## SiSe2 in #72
HSE06 results
calculated band gap: 2.9 eV
lab value: SiSe2 (phase not stated): band gap = 2.4 eV